DFT results

- B4 Bi1 Cr3 O12 [R32], (10-11) surface plane, O-terminated, with O and B beneath, from the bulk band edges: hybrid DFT (HSE06) E_vac − E_CBM 2.87 eV
- F6 Ni1 Pd1 Zn1 [P-31c], (10-12) surface plane, terminated by 2 F, with 2 F and ZnNi beneath, from the bulk band edges: hybrid DFT (HSE06) E_vac − E_CBM 4.71 eV
- NaSbF6 [Fm-3m], (100) surface, ending in F over NaSbF4, from the bulk band edges: hybrid DFT (HSE06) E_vac − E_CBM 4.06 eV
- Be1 Li1 Sb1 [P63mc], (10-10) surface plane, terminated by half a layer of Li, with BeSb beneath, from the bulk band edges: hybrid DFT (HSE06) E_vac − E_CBM 1.82 eV
- Ba(SCN)2 (barium thiocyanate) [C2/c], (100) surface plane, S-terminated, with C beneath, from the bulk band edges: DFT (r2SCAN) E_vac − E_CBM 2.48 eV
- C7H3AgN2O6 [P21/c], (001) surface plane, O-terminated, with Ag beneath, from the bulk band edges: r2SCAN+rVV10 E_vac − E_CBM 5.04 eV
- F1 O3 Se1 Y1 [P21/m], (001) surface plane, YF-terminated, with 2 O beneath, from the bulk band edges: hybrid DFT (HSE06) E_vac − E_CBM 1.12 eV
- Ag2 B2 S3 Se1 [C2], (20-1) surface plane, terminated by half a layer of Se, with B beneath, from the bulk band edges: hybrid DFT (HSE06) E_vac − E_CBM 3.42 eV
- Au1 K1 S5 [Ibam], (010) surface plane, S-terminated, with 2 S and AuS2 beneath, from the bulk band edges: hybrid DFT (HSE06) E_vac − E_CBM 3.87 eV
- BaCa2V2O8 [R-3], (01-12) surface, ending in O over Ca, O and V, from the bulk band edges: DFT (r2SCAN) E_vac − E_CBM 2.51 eV
- cubic perovskite caesium cadmium fluoride [Pm-3m], (210) surface plane, terminated by F (out of CsF), with CdF (out of CdF2) and CsF beneath, from the bulk band edges: DFT (r2SCAN) E_vac − E_CBM 3.67 eV
- Ba3 O9 Ti1 Zr2 [P-3m1], (01-11) surface plane, Zr2TiO6-terminated, with Ba3O3 beneath, from the bulk band edges: hybrid DFT (HSE06) E_vac − E_CBM 2.66 eV
- Rb2RuO4 [Pnma], (101) surface, ending in half a plane of O over half a plane of O and RuO2, from the bulk band edges: DFT (r2SCAN) E_vac − E_CBM 3.43 eV
- CaAl12O19 [P63mc], (10-10) surface, ending in Ca (out of CaAl6O2) over O, half a plane of O, Al6O2 (out of CaAl6O2) and 2 O, from the bulk band edges: DFT (r2SCAN) E_vac − E_CBM 1.01 eV
- Ag2ZnI4 (silver zinc iodide) [Pmn21], (110) surface plane, I-terminated, with AgI beneath, from the bulk band edges: hybrid DFT (HSE06) E_vac − E_CBM 3.37 eV
- C6H8Ag2N4O6S [P-1], (1-11) surface plane, terminated by Ag (out of AgC2HSO), with HN (out of HNO), O, CN, O (out of HNO), C2HSO (out of AgC2HSO) and 2 H beneath, from the bulk band edges: r2SCAN+rVV10 E_vac − E_CBM 4.22 eV
- NiMnO2F2 [P2/c], (100) surface, ending in half a plane of F over half a plane of Ni, half a plane of F and O, from the bulk band edges: hybrid DFT (HSE06) E_vac − E_CBM 5.75 eV
- Br1 N3 Pr6 S4 [Pnma], (101) surface plane, terminated by S (out of PrNS), with Pr, Pr, S, N, Pr2NS2, S, Pr, PrN (out of PrNS) and Pr beneath, from the bulk band edges: hybrid DFT (HSE06) (remark: 4f levels left out) E_vac − E_CBM 3.32 eV
- orthorhombic perovskite ScVO3, (001) surface plane, terminated by 2 O, with O beneath, from the bulk band edges: r2SCAN+U E_vac − E_CBM 3.37 eV
- half-Heusler HfIrSb, (331) surface plane, Hf-terminated, with Ir beneath, from the bulk band edges: hybrid DFT (HSE06) E_vac − E_CBM 2.22 eV
- rock-salt neodymium(III) nitride, (210) surface plane, NdN-terminated, with NdN beneath, from the bulk band edges: hybrid DFT (HSE06) (remark: 4f levels left out) E_vac − E_CBM 2.85 eV
- NiP2O6 [C2/c], (110) surface, ending in Ni over half a plane of Ni and O, from the bulk band edges: r2SCAN+U E_vac − E_CBM 2.83 eV
- spinel MgRh2O4, (111) surface plane, terminated by half a layer of Rh, with Mg beneath, from the bulk band edges: DFT (r2SCAN) E_vac − E_CBM 2.28 eV
- Al1 Cr1 F6 [R-3], (01-12) surface plane, F-terminated, with 2 F beneath, from the bulk band edges: r2SCAN+U E_vac − E_CBM 5.91 eV